Computed values

Compound	Symmetry	Functional	mBJ-calculated energy gap Eg [eV]
tetragonal SnAuRb2	P-4m2	mBJ	1.52